DFT results

Within GGA-PBEsol, vanadium diboride (VB2) [P6/mmm] (with the lattice vectors of TaB2) is found to have a B0 of 147 GPa. As measured, unstrained VB2 (P6/mmm) has a bulk modulus of 322 GPa.